First-principles data

Q: What does HSE06 give for V_O near the a-Al2O3/a-SiO2 interface (5.2 Å into the amorphous Al2O3 from interface 1, total charge 0, reaction: among the atoms of the O vacancy + H2, a step that breaks Al-O, Al-H, Al-H, Al-O, Al-H and Al-O and forms Al-O, Al-O, Al-O and Al-H) (remark: one path at one site in one model; the products have a lower arrangement; the end differs between HSE06 and r2SCAN; not checked against measurements)?
A: The final-state energy on the reaction path, measured from the unreacted neutral site and isolated H2 is -1.05 eV.